Calculated properties

[r2SCAN with HSE06 band edges] MgPt on amorphous HfO2 (remark: a learned potential made the glass; doubtful): Schottky barrier to the valence band = 4.082 eV
[r2SCAN+rVV10 with HSE06 band edges] Fm-3m LaSe(100) on C2/c Bi2Se3O10(110) (remark: this method failed a lab check: a barrier's change between two metals on one substrate): Schottky barrier to the valence band = 4.14 eV
[r2SCAN with HSE06 band edges] crystalline ScVC2 on top of a-HfSiO4, with 2 O/nm² at the interface (remark: a learned potential made the glass; doubtful): Schottky barrier to the valence band = 4.815 eV
[r2SCAN with hybrid band edges] GaN/a-MgSrO2 interface (remark: a learned potential made the glass): valence-edge offset (barrier for holes from the semiconductor into the insulator) = 0.714 eV
[r2SCAN with HSE06 band edges] crystalline Hf3MoC4 on amorphous ZrO2 with 2 O/nm² between them (remark: a learned potential made the glass; doubtful): Schottky barrier to the valence band = 3.025 eV
[r2SCAN with HSE06 band edges] PdSi on amorphous Al2O3 (remark: a learned potential made the glass; doubtful): Schottky barrier to the valence band = 4.115 eV
[r2SCAN with HSE06 band edges] largely disordered Ba3Nb on top of a-HfSiO4, with 2 O/nm² at the interface (remark: a learned potential made the glass; doubtful): Schottky barrier to the valence band = 5.074 eV
[r2SCAN with HSE06 band edges] Hf3Mg on top of a-HfO2 (remark: a learned potential made the glass; doubtful): Schottky barrier to the valence band = 4.481 eV
[r2SCAN with HSE06 band edges] CoNb on top of a-ZrO2 (remark: a learned potential made the glass; doubtful): Schottky barrier to the valence band = 3.948 eV
[r2SCAN with HSE06 band edges] CoIn on top of a-HfO2 (remark: a learned potential made the glass; doubtful): Schottky barrier to the valence band = 3.835 eV
[r2SCAN with HSE06 band edges] Mo3Si on amorphous HfSiO4 (remark: a learned potential made the glass; doubtful): Schottky barrier to the valence band = 4.416 eV
[r2SCAN with hybrid band edges] amorphous Al0.7Si0.3O0.37N0.86 on 4H-SiC (remark: a learned potential made the glass): valence-edge offset (barrier for holes from the semiconductor into the insulator) = 0.757 eV